Computed values

[PBEsol] Pb3CdS4 (Imm2): cell volume per atom = 24 A^3/atom